Ti$_3$MoSi$_4$ (Pm) | GGA-PBE | lattice constant a 4.979 angstrom | length of lattice vector b 3.671 angstrom | lattice constant c 6.442 angstrom | calculated density 4.962 g/cm³ | average nearest-neighbor distance 2.477 angstrom | β angle of the conventional unit cell 90.61 deg
SnGe$_3$Se$_3$Te (Pm) | B3LYP | calculated direct band gap 1.321 eV